First-principles data

C_O-H complex near the a-Al2O3/a-InGa3Zn2O8 interface, 1.8 Å into the a-InGa3Zn2O8 from interface 1 by HISS (remark: one site in one model; a metastable level in HSE06; the glass itself may hold the carrier; the passivant doesn't stay bonded at the defect; includes a wider rearrangement of the stack; an unsure charge correction; its depth differs with its charge; the same calculation in HSE06 missed its lab check) -> defect level (+4/+3) above E_V of a-InGa3Zn2O8 2.84 eV